Simulation summary

## HfO2:Sc (Pca2₁, 6.25% cation-site substitution, 1.56% of O sites vacant for charge balance), (111) film, -3% epitaxial strain, one Hf30Sc2O63 SQS supercell
DFT (LDA) results
remark: not checked against measurements
mean static dielectric constant at fixed strain: 20.1
ε⊥ (static, normal to the film plane, fixed strain): 21.3
tr(ε∞)/3: 5.15
εaa(0) at fixed strain, a being the long axis: 17.7
static dielectric constant along b at fixed strain: 21.1
polar-axis (c) static dielectric constant, strain-clamped: 21.4

## monoclinic (P21/c) HfO2 with Ba on 3.12% of the cation sites and compensating vacancies on 1.56% of the O sites, clamped to the polar phase's (001) plane at +3% biaxial strain, in its own lowest orientation, one quasi-random Hf31BaO63 cell
DFT-r2SCAN results
remark: not checked against measurements
mean static dielectric constant at fixed strain: 18.6
εr,⊥ (static, clamped), long axis and twofold axis in the film's plane: 20.0
tr(ε∞)/3: 4.51
lowest eigenvalue of the clamped static dielectric tensor: 16.0
second-largest principal static permittivity at constant strain: 19.7
ε_max^S (static, largest principal value): 20.3

## Hf0.5Zr0.5O2 in the tetragonal P42/nmc phase with 6.25% titanium substitution on the cation sublattice, Hf15Zr15Ti2O64 SQS supercell, one configuration, matched to the polar phase's (001) plane at -1% biaxial strain, own lowest-energy orientation
r2SCAN+rVV10 results
remark: this method missed its lab check; functionals disagree widely
mean static dielectric constant at fixed strain: 46.9
ε⊥ at constant strain (4-fold axis in-plane): 67.9
lowest eigenvalue of the clamped static dielectric tensor: 18.1
second-largest principal static permittivity at constant strain: 49.7
ε_max^S (static, largest principal value): 72.9

## monoclinic Hf0.5Zr0.5O2, space group P21/c, with Ge substituted on 6.25% of the cation sublattice, Hf15Zr15Ge2O64 SQS supercell, one configuration, matched to the polar phase's (111) plane at +2% biaxial strain, own lowest-energy orientation
r2SCAN+rVV10 results
remark: not checked against measurements
mean static dielectric constant at fixed strain: 19.8
out-of-plane static permittivity at fixed strain, long axis about 55° and twofold axis about 55° from the film normal, with the normal inside the obtuse monoclinic angle: 20.2
tr(ε∞)/3: 4.85
lowest eigenvalue of the clamped static dielectric tensor: 16.6
second-largest principal static permittivity at constant strain: 20.8
ε_max^S (static, largest principal value): 22.0

## anatase TiO2 co-doped with 1 Ca substituting for Ti and 2 interstitial H per 8 formula units, most stable of the configurations tested, unstressed P1 structure, axes as in ideal anatase with a ≤ b, single-domain constant-strain values at 0 K
DFT-PBEsol results
remark: the same calculation in r2SCAN+rVV10 missed its lab check; the cell is polar, so this may be a frozen ferroelectric's response
average static dielectric constant: 35.6
a-axis static dielectric constant: 37.4
static εr along b: 46.1
static dielectric constant along c: 23.3

## tetragonal (P42/nmc) HfO2 with Ca on 3.12% of the cation sites and compensating vacancies on 1.56% of the O sites, clamped to the polar phase's (111) plane at -3% biaxial strain, in its own lowest orientation, one quasi-random Hf31CaO63 cell
DFT-r2SCAN results
remark: the same calculation in r2SCAN+rVV10 missed its lab check; the tetragonal cell is distorted, and is tetragonal only on average
mean static dielectric constant at fixed strain: 23.8
zero-frequency out-of-plane permittivity, strain-clamped, with the fourfold axis roughly 55° from the film normal: 24.5
lowest eigenvalue of the clamped static dielectric tensor: 16.4
second-largest principal static permittivity at constant strain: 26.3
ε_max^S (static, largest principal value): 28.6

## O-deficient, Mg-doped monoclinic HfO2 (P21/c), 3.12% of cation sites holding Mg and 1.56% of O sites empty for charge neutrality, cell and ions relaxed to zero stress, single Hf31MgO63 SQS cell
DFT-PBEsol results
mean static dielectric constant at fixed strain: 17.9
lowest eigenvalue of the clamped static dielectric tensor: 14.9
second-largest principal static permittivity at constant strain: 18.6
ε_max^S (static, largest principal value): 20.3

## perovskite SrTiO3 with 1 Sc and 1 Ta both substituting for Ti per 4 formula units, 0 K clamped monodomain response, lowest-energy atomic arrangement found, zero-stress geometry in P1, axes apc ≤ bpc ≤ cpc
r2SCAN+rVV10 with PBEsol's Born charges and ε∞ results
remark: this method missed its lab check; functionals disagree over twofold along one direction; functionals disagree on how polar it is; the cell is polar, so this may be a frozen ferroelectric's response; its symmetry isn't settled; omits the quantum motion that keeps real SrTiO3 non-polar
average static dielectric constant: 88.3
a-axis static dielectric constant: 97.4
static εr along b: 97.5
static dielectric constant along c: 70.1

## Hf0.5Zr0.5O2:Ba (Pca2₁, 3.12% cation-site substitution, 1.56% of O sites vacant for charge balance), (111) film, +3% epitaxial strain, one Zr16Hf15BaO63 SQS supercell
DFT (LDA) results
remark: not checked against measurements
mean static dielectric constant at fixed strain: 27.3
ε⊥ (static, normal to the film plane, fixed strain): 25.3
tr(ε∞)/3: 5.29
εaa(0) at fixed strain, a being the long axis: 22.8
static dielectric constant along b at fixed strain: 29.0
polar-axis (c) static dielectric constant, strain-clamped: 30.2

## tetragonal (P42/nmc) Hf0.5Zr0.5O2 with Sm on 6.25% of the cation sites and compensating vacancies on 1.56% of the O sites, stress-free, one quasi-random Hf15Zr15Sm2O63 cell
DFT-PBEsol results
remark: the same calculation in r2SCAN+rVV10 missed its lab check; the tetragonal cell is distorted, and is tetragonal only on average
mean static dielectric constant at fixed strain: 38.6
lowest eigenvalue of the clamped static dielectric tensor: 23.7
second-largest principal static permittivity at constant strain: 41.9
ε_max^S (static, largest principal value): 50.3

## polar o-phase (Pca21) HfO2 containing uncompensated O vacancies at a site concentration of 1.56%, supercell of Hf32O63, σij = 0 for all components
DFT-PBEsol results
remark: not checked against measurements
mean static dielectric constant at fixed strain: 22.3
tr(ε∞)/3: 5.33
εaa(0) at fixed strain, a being the long axis: 20.1
static dielectric constant along b at fixed strain: 24.7
polar-axis (c) static dielectric constant, strain-clamped: 22.2

## O-deficient, Cd-doped monoclinic HfO2 (P21/c), 6.25% of cation sites holding Cd and 3.12% of O sites empty for charge neutrality, cell and ions relaxed to zero stress, single Hf30Cd2O62 SQS cell
DFT-PBEsol results
mean static dielectric constant at fixed strain: 17.9
lowest eigenvalue of the clamped static dielectric tensor: 15.4
second-largest principal static permittivity at constant strain: 18.7
ε_max^S (static, largest principal value): 19.8

## O-deficient, Er-doped monoclinic HfO2 (P21/c), 6.25% of cation sites holding Er and 1.56% of O sites empty for charge neutrality, Hf30Er2O63 SQS supercell, one configuration, matched to the polar phase's (001) plane at 0% biaxial strain, own lowest-energy orientation
DFT-PBEsol results
remark: not checked against measurements
mean static dielectric constant at fixed strain: 17.8
ε⊥ at constant strain (long axis ∥ film normal, twofold axis in the film plane): 15.3
tr(ε∞)/3: 4.90
lowest eigenvalue of the clamped static dielectric tensor: 15.0
second-largest principal static permittivity at constant strain: 19.0
ε_max^S (static, largest principal value): 19.6

## tetragonal (P42/nmc) ZrO2 with Ca on 3.12% of the cation sites and Ta on 6.25% of the cation sites, stress-free, one quasi-random Zr29Ta2CaO64 cell
DFT-PBEsol results
remark: the same calculation in r2SCAN+rVV10 missed its lab check
mean static dielectric constant at fixed strain: 52.6
lowest eigenvalue of the clamped static dielectric tensor: 22.3
second-largest principal static permittivity at constant strain: 60.8
ε_max^S (static, largest principal value): 74.7

## (In + F)-doped rutile TiO2 (8-f.u. cell, 2 Ti replaced with In, 2 O replaced with F), lowest arrangement found, stress-free, space group Amm2, the ideal rutile cell's axes a ≤ b, single domain at 0 K and fixed strain
DFT (LDA) results
remark: the same calculation in r2SCAN+rVV10 missed its lab check; undoped rutile TiO2 comes out much too soft
average static dielectric constant: 48.5
a-axis static dielectric constant: 54.1
static εr along b: 54.1
static dielectric constant along c: 37.3

## O-deficient, Ga-doped monoclinic ZrO2 (P21/c), 6.25% of cation sites holding Ga and 1.56% of O sites empty for charge neutrality, Zr30Ga2O63 SQS supercell, one configuration, matched to the polar phase's (001) plane at +1% biaxial strain, own lowest-energy orientation
r2SCAN+rVV10 results
remark: not checked against measurements
mean static dielectric constant at fixed strain: 19.2
εr,⊥ (static, clamped), long axis and twofold axis in the film's plane: 21.9
tr(ε∞)/3: 4.79
lowest eigenvalue of the clamped static dielectric tensor: 16.2
second-largest principal static permittivity at constant strain: 19.4
ε_max^S (static, largest principal value): 22.1

## scandium and niobium co-doped ZrO2, monoclinic P21/c polymorph, 12.5% and 12.5% of cation sites respectively, cell and ions relaxed to zero stress, single Zr24Sc4Nb4O64 SQS cell
r2SCAN+rVV10 results
mean static dielectric constant at fixed strain: 21.1
lowest eigenvalue of the clamped static dielectric tensor: 16.8
second-largest principal static permittivity at constant strain: 22.4
ε_max^S (static, largest principal value): 24.2

## Mg-doped tetragonal (P42/nmc) HfO2 with Mg on 6.25% of cation sites and compensating vacancies on 3.12% of O sites, cell and ions relaxed to zero stress, single Hf30Mg2O62 SQS cell
r2SCAN+rVV10 results
remark: this method missed its lab check; the tetragonal cell is distorted, and is tetragonal only on average
mean static dielectric constant at fixed strain: 33.8
lowest eigenvalue of the clamped static dielectric tensor: 19.3
second-largest principal static permittivity at constant strain: 30.8
ε_max^S (static, largest principal value): 51.3

## Hf0.5Zr0.5O2:Gd (Pca2₁, 6.25% cation-site substitution, 1.56% of O sites vacant for charge balance), (001) film, -2% epitaxial strain, one Hf15Zr15Gd2O63 SQS supercell
DFT (LDA) results
remark: not checked against measurements
mean static dielectric constant at fixed strain: 22.1
ε⊥ (static, normal to the film plane, fixed strain): 24.6
tr(ε∞)/3: 5.28
εaa(0) at fixed strain, a being the long axis: 18.9
static dielectric constant along b at fixed strain: 22.9
polar-axis (c) static dielectric constant, strain-clamped: 24.6

## perovskite-phase BaSnO3, single-domain I4/mcm film, (001) orientation, biaxial strain of 0%, a ≤ b in pseudocubic notation, fixed cell at 0 K
DFT (LDA) results
remark: not checked against measurements; its symmetry isn't settled
average static dielectric constant: 20.4
static relative permittivity along the film normal: 20.5
a-axis static dielectric constant: 20.2
static εr along b: 20.5
static dielectric constant along c: 20.5

## O-deficient, In-doped monoclinic HfO2 (P21/c), 6.25% of cation sites holding In and 1.56% of O sites empty for charge neutrality, Hf30In2O63 SQS supercell, one configuration, matched to the polar phase's (001) plane at 0% biaxial strain, own lowest-energy orientation
DFT-PBEsol results
remark: not checked against measurements
mean static dielectric constant at fixed strain: 18.0
ε⊥ at constant strain (long axis ∥ film normal, twofold axis in the film plane): 15.2
tr(ε∞)/3: 4.94
lowest eigenvalue of the clamped static dielectric tensor: 14.9
second-largest principal static permittivity at constant strain: 19.3
ε_max^S (static, largest principal value): 19.8

## Al-doped tetragonal (P42/nmc) HfO2 with Al on 6.25% of cation sites and compensating vacancies on 1.56% of O sites, Hf30Al2O63 SQS supercell, one configuration, matched to the polar phase's (001) plane at +2% biaxial strain, own lowest-energy orientation
DFT-r2SCAN results
remark: the same calculation in r2SCAN+rVV10 missed its lab check; the tetragonal cell is distorted, and is tetragonal only on average
mean static dielectric constant at fixed strain: 33.2
ε⊥ at constant strain (4-fold axis in-plane): 37.3
lowest eigenvalue of the clamped static dielectric tensor: 19.2
second-largest principal static permittivity at constant strain: 36.7
ε_max^S (static, largest principal value): 43.6

## Gd-doped tetragonal (P42/nmc) ZrO2 with Gd on 6.25% of cation sites and compensating vacancies on 1.56% of O sites, Zr30Gd2O63 SQS supercell, one configuration, matched to the polar phase's (111) plane at -1% biaxial strain, own lowest-energy orientation
DFT-PBEsol results
remark: the same calculation in r2SCAN+rVV10 missed its lab check
mean static dielectric constant at fixed strain: 44.6
zero-frequency out-of-plane permittivity, strain-clamped, with the fourfold axis roughly 55° from the film normal: 51.3
lowest eigenvalue of the clamped static dielectric tensor: 22.9
second-largest principal static permittivity at constant strain: 45.1
ε_max^S (static, largest principal value): 65.7

## HfO2:Cr (Pca2₁, 6.25% cation-site substitution, 1.56% of O sites vacant for charge balance), cell and ions relaxed to zero stress, single Hf30Cr2O63 SQS cell
r2SCAN+rVV10 results
mean static dielectric constant at fixed strain: 20.4
εaa(0) at fixed strain, a being the long axis: 18.4
static dielectric constant along b at fixed strain: 21.9
polar-axis (c) static dielectric constant, strain-clamped: 20.9